First-principles data

Compound & Symmetry & Case & Method & Result \\
\hline
YPSe₃ & P2₁/c, No. 14 & - & r2SCAN+rVV10 & density 4.79 g/cm³; energy above competing phases 42 meV/atom; cohesive energy 4.31 eV/atom \\
perovskite NbCaO₃ & - & double counting: following, bands: pbesol, kelvin: 600 & PBEsol+DMFT at 600 K, paramagnetic & paramagnet's gap by DMFT 0.0 eV; mass enhancement by DMFT 1.40; electronic heat capacity coefficient γ by DMFT, per formula unit 7.5 mJ/(mol K²); paramagnet's largest lasting local moment along one axis by DMFT 0.30 μB; largest instantaneous local moment along one axis by DMFT 1.50 μB \\